Y₅Ru₄Rh (space group P4/mmm) / r2SCAN / interband imaginary permittivity ε″ at 3 eV: 9.8 / interband imaginary permittivity ε″ at 5 eV: 9.8